Crystal & Space group & Case & Theory & Remark & Result \\
\hline
tetragonal Al$_{2}$TiV (110) & P4/mmm & 9.6 Å film & DFT (r2SCAN) & - & nearest-neighbor distance averaged over all atoms 2.676 Å; vertical distance between the film's topmost and bottommost nuclei 7.765 Å; smallest interatomic separation 2.591 Å \\
tetragonal Au$_{2}$IrZn$_{5}$ (100) & I4/mmm & 8.0 Å film & DFT (r2SCAN) & - & nearest-neighbor distance averaged over all atoms 2.547 Å; smallest interatomic separation 2.479 Å \\
tetragonal Cu$_{2}$InPd$_{2}$Sn (100) & I4mm & 7.5 Å film & DFT (r2SCAN) & - & nearest-neighbor distance averaged over all atoms 2.620 Å; vertical distance between the film's topmost and bottommost nuclei 5.930 Å; smallest interatomic separation 2.542 Å \\
FeSn & - & (10-11) film, about 8 Å thick, with Pb for the outermost Sn & DFT (PBEsol) & - & nearest-neighbor distance averaged over all atoms 2.547 Å; thickness between the outermost atoms 8.955 Å; substituent–host NN distance in the slab 2.687 Å \\
Fe$_{4}$Ni$_{5}$ & - & (100) film, about 11 Å thick ({110} on the underlying cubic axes), with Mn for the outermost Fe & DFT (PBEsol) & - & nearest-neighbor distance averaged over all atoms 2.424 Å; thickness between the outermost atoms 10.53 Å; substituent–host NN distance in the slab 2.523 Å \\
AlInSb2 & Amm2 & - & DFT (PBEsol) & doubtful: the cells may differ in a second way, such as a distortion that only some of them made, so their differences needn't come from the stated change & nearest-neighbor distance averaged over all atoms 2.829 Å \\
tetragonal C$_{2}$CaCoFe (100) & I-4m2 & 5.1 Å film & DFT (r2SCAN) & - & nearest-neighbor distance averaged over all atoms 2.005 Å; vertical distance between the film's topmost and bottommost nuclei 3.689 Å; smallest interatomic separation 1.750 Å \\
hexagonal SSc$_{2}$Se (11-20) & P6$_{3}$/mmc & 5.5 Å film & DFT (r2SCAN) & - & nearest-neighbor distance averaged over all atoms 2.498 Å; vertical distance between the film's topmost and bottommost nuclei 4.077 Å; smallest interatomic separation 2.413 Å \\
PuMn2Si2 & I4/mmm & (100) surface, 7.6 Å film & DFT (PBEsol) & - & nearest-neighbor distance averaged over all atoms 2.441 Å; vertical distance between the film's topmost and bottommost nuclei 5.760 Å; smallest interatomic separation 2.296 Å \\
K2NiF4-type O$_{4}$Sr$_{2}$V (001) & - & 6.3 Å film & DFT (r2SCAN) & - & nearest-neighbor distance averaged over all atoms 2.136 Å; vertical distance between the film's topmost and bottommost nuclei 3.958 Å; smallest interatomic separation 1.901 Å \\
Mn2NiAl3 & P4/mmm & (110) surface, 3.9 Å film & DFT (r2SCAN) & - & nearest-neighbor distance averaged over all atoms 2.534 Å; vertical distance between the film's topmost and bottommost nuclei 2.187 Å; smallest interatomic separation 2.381 Å \\
rhombohedral IrNi$_{2}$Sc$_{4}$ (0001) & R-3m & 21.5 Å film & DFT (r2SCAN) & - & nearest-neighbor distance averaged over all atoms 2.689 Å; vertical distance between the film's topmost and bottommost nuclei 19.90 Å; smallest interatomic separation 2.653 Å \\